Computed values

When the elementary step Ru(OH)F4* + H* → RuF4* + H2O* on Ru(0001) is calculated with rev-vdW-DF2 (remark: this method puts whole depositions too far uphill), the ΔE_rxn (species adsorbed separately) is 0.35 eV.